Calculated properties

Crystal, Space group, System, Method, Remark, ΔHf [eV atom⁻¹]
Zr6IrCo, I4/mmm, -, PBEsol, -, -0.31
CuZr, Pm-3m, -, PET-MAD-S 1.6 (machine-learned potential), -, -0.10
calcium bismuth oxide (Ca5Bi2O2), P4/mmm, -, r2SCAN, -, -2.01
HfW3Se5Te3, P3m1, -, TM, doubtful: it includes the strain energy of another functional's geometry, -0.34
yttrium aluminum tantalum oxide (YAlTa2O8), P2, -, PBEsol, -, -3.13
GaInN4SnZn, Aem2, "Cm-type order, 100% pairs of dissimilar atoms", PET-OMat-S (machine-learned potential), -, -0.11
Hf2N2Se, P63/mmc, -, r2SCAN, -, -1.97
cesium thallium fluoride (Cs3TlF6), I4/mmm, -, vdW-DF-cx, doubtful: it includes the strain energy of another functional's geometry, -2.66
hafnium molybdenum silicide (HfMoSi), Pnma, -, r2SCAN, -, -0.74
Ti-Au-Ag compound Ti2AuAg, Pmm2, -, PBEsol, -, -0.20
platinum copper telluride (PtCu2Te6), P-31m, -, r2SCAN, -, -0.14
barium tantalum oxide (BaTaO2), C2/m, -, vdW-DF-C09, -, -2.14